LDA predicts that Au5Zn3 [P4/mmm] (at 10 GPa) has a computed band-gap energy of 0.0 eV.
r2SCAN+rVV10 predicts that tetragonal YCu2GeP [I4mm, No. 107] (on the lattice of YRu2GeP) has a computed band-gap energy of 0.0 eV.
HSE06 gives orthorhombic Ca3ScNSb2 [Immm, No. 71] a computed band-gap energy of 0.5 eV.
HSEsol predicts that monoclinic C6H3Cl3 [C2/c, No. 15] (at 4 GPa) has a computed band-gap energy of 4.1 eV.
HSE06 predicts that Pd10SeS7 [P1] (-1% uniaxial strain along [010]) has a computed band-gap energy of 0.0 eV.
LDA predicts that CSi5 [C222] (+1.5% biaxial strain in the (010) plane) has a computed band-gap energy of 0.0 eV.
HSE06 predicts that a sheet of SnGeSe4 has a computed band-gap energy of 0.9 eV.
sX-LDA gives tetragonal Ca5Se4Te [I4/m, No. 87] a computed band-gap energy of 2.5 eV.